Calculated properties

Calculations on a neutral Pd-on-Rh antisite defect in LaRhPdGa$_2$ (P4/nmm) (30-atom supercell) with DFT-LDA yield a DOS near E$_F$ (about ±0.4 eV) of 0.603 states/eV per atom.
Calculations on BaNi$_2$SnSb (P4/nmm) with PBEsol+DMFT yield a largest screened d-shell local moment in the paramagnetic phase of 0.131 Bohr magnetons and an instantaneous d-shell moment (maximum over sites) of 0.965 Bohr magnetons.
Calculations on Sb on the S site in InHS (P$\bar{1}$) (on 1 of 8 sublattice sites) with r²SCAN+D4 yield a substitution energy E$_{sub}$ of 2.60 eV.
Calculations on the (110) surface of V4CrIr5 (P4/mmm) (7.6 Å film) with r²SCAN+rVV10 yield a DOS near E$_F$ (about ±0.2 eV) of 1.147 states/eV per atom.
Calculations on neutral H in an interstitial position in RbO$_8$ (P4/mmm) (36-atom cell, O-rich growth conditions) with rVV10 (remark: doubtful: a missing or small moment may come from starting with too little spin, or none) yield an energy of formation of 2.57 eV.
With DFT (PBEsol), we obtain for MgIr$_2$In (P4/mmm) a DOS near E$_F$ (about ±0.4 eV) of 0.375 states/eV per atom.
With HISS, we obtain for Mg substituting for In (site 2 of 2) in ScIn2N3 (Cc) (1 in 12) (remark: doubtful: the run may have ended in a false, metastable or unconverged electronic or spin state) a theoretical widest band gap in the vicinity of the Fermi level of 2.078 eV, a theoretical highest occupied to lowest unoccupied eigenvalue gap of 0.000 eV and a maximum site-projected spin moment of 0.249 Bohr magnetons.
With r²SCAN+D3(BJ), we obtain for the (010) surface of Pd5CuGa6 (Cmmm) (6.5 Å film) a theoretical bandgap of 0.00 eV.
Calculations on the LaBi$_3$ (100) surface (I4/mmm) (4.7 Å thin film) with DFT (r2SCAN) yield an average nearest-neighbour interatomic distance of 3.237 Å, a film thickness (nucleus to nucleus) of 2.979 Å and a smallest interatomic separation of 3.203 Å.
With DFT (PBEsol), we obtain for a neutral Cd-on-Zn antisite defect (site 1 of 2) in CdHgZnS$_3$ (Pmm2) (24-atom simulation cell, with respect to the elemental phases) an energy of formation of 0.41 eV.
Calculations on Co5Cu2 (Immm) with SevenNet-0 (machine-learned potential) yield an arithmetic mean of the Voigt and Reuss shear moduli of 53.53 GPa, a Young's modulus (Voigt–Reuss–Hill average) of 145.7 GPa, an isotropic Poisson ratio (VRH) of 0.361, a polycrystalline longitudinal elastic wave velocity v$_l$ of 5.219 km/s, a speed of sound (shear waves, polycrystal) of 2.434 km/s and a Debye temperature derived from elastic moduli of 366.1 K.
With r²SCAN+D3(BJ)-ATM, we obtain for Sb substituting for Bi in Cu3BiS4 (Pmn21) (1 in 4) a DOS near E$_F$ (about ±0.4 eV) of 0.564 states/eV per atom.
Calculations on Te on the S site in Mg$_4$SSe$_3$ (Pmn2$_1$) (on 1 of 8 sublattice sites) with r²SCAN+rVV10 yield a theoretical widest band gap in the vicinity of the Fermi level of 3.243 eV and a theoretical highest occupied to lowest unoccupied eigenvalue gap of 3.243 eV.
Calculations on Ba$_6$Zn$_2$HgIn$_3$ (Immm) with hybrid DFT (HSE06) yield a theoretical bandgap of 0.00 eV.
Calculations on the RhPd$_8$ (110) surface (I4/mmm) (11.6 Å thin film) with DFT (r2SCAN) yield a DOS near E$_F$ (about ±0.2 eV) of 2.083 states/eV per atom.
With hybrid DFT (HSE06), we obtain for the Ba$_4$PI$_5$ (010) surface (C2/m) (9.7 Å thin film) an E$_{surf}$ of 0.29 J/m^2.
With PET-MAD-S 1.6+D3(BJ) (machine-learned potential), we obtain for ZnCdHg$_4$S$_2$Se$_4$ (Cm) a speed of sound (shear waves, polycrystal) of 1.473 km/s and a Debye temperature derived from elastic moduli of 165.6 K.
Calculations on Cl on the Te site in Y$_6$RhTe$_2$ (P31m) (on 1 of 6 sublattice sites) with hybrid DFT (HSE06) yield a substitution energy E$_{sub}$ of 1.02 eV.
With vdW-DF2, we obtain for a neutral O vacancy defect (next to 1 Ti and 2 V) in TiVO$_4$ (Pnc2) (24-atom simulation cell, with respect to the elemental phases) (remark: doubtful: it includes the strain energy of another functional's geometry) an energy of formation of 4.65 eV.
With r²SCAN+D3(BJ)-ATM, we obtain for a two-dimensional crystal of In$_2$Ga$_2$Se$_3$Te (Pm) (2L) a theoretical bandgap of 1.15 eV.
Calculations on CsSnBi (P6$_3$mc) with PET-OMat-S (machine-learned potential) yield an enthalpy of formation of -0.28 eV atom⁻¹.
With DFT (PBEsol), we obtain for the (100) surface of IrRh (Pmmn) (12.1 Å film) an E$_{surf}$ of 3.17 J/m^2.
With hybrid DFT (HSE06), we obtain for a neutral S-on-Se antisite defect (site 1 of 3) in Pb$_8$Sn$_2$S$_5$Se$_5$ (P$\bar{1}$) (40-atom supercell) a theoretical widest band gap in the vicinity of the Fermi level of 0.418 eV and a theoretical highest occupied to lowest unoccupied eigenvalue gap of 0.418 eV.
With DFT (r2SCAN), we obtain for AuBi (P6$_3$/mmc) a volume of 25.6 Å3/atom.